Computed values

Compound	Space group	Case	Functional	Remark	Result
PbS	Pnma	Bi on Pb's site	the study of a defect (r2SCAN+rVV10, against HSE06's band edges)	-	formation energy of the defect with the Fermi level at mid-gap, under growth conditions that favour it -0.05 eV
Li2CuP	P6_3/mmc	-	optB86b-vdW	-	E_f -0.58 eV/atom
BaGa2Sb2	Pnma	hydrogen interstitial	r2SCAN+rVV10, against HSE06's band edges	-	E_f(H_i⁺, EF = E_VBM) 1.06 eV
Nb2NiSi2	C2/m	-	r2SCAN	-	volumetric mass density 7.04 g cm⁻³; E_hull (compound itself excluded from the hull) 25 meV/atom; cohesive energy Ec 6.11 eV/atom; Fermi-level density of states 0.17 per eV per atom
Os2NbGa	Fm-3m	(210) surface plane	r2SCAN	-	work function 4.06 eV
GeSb4Se7	P-3m1	-	G0W0@r2SCAN (with r2SCAN's spin-orbit coupling added)	-	theoretical direct QP gap (G₀W₀+SOC) 0.34 eV; theoretical offset of the smallest direct gap above the band gap in G0W0 with SOC 0.00 eV
Sc3SnB	Pm-3m	(100) surface plane	the study of adsorption in the RPA (on RPBE's orbitals and structures)	-	ΔE_RPA(top − best non-top site) for CO 0.20 eV
Sc2In4O9	P-3c1	interstitial Ag	a hydrogen-like model (on r2SCAN's band mass)	a hydrogen-like estimate	donor ionisation energy (EC − ED) 0.02 eV